- C14 TiZn2 in P63/mmc, +1.5% biaxial strain in the (0001) plane: optB86b-vdW (remark: doubtful) density of states within about 0.4 eV of the Fermi level 1.115 states/eV per atom
- SrZnTe2 in P3m1, at 0.5 GPa: PBE mean electron effective mass 0.11 m_e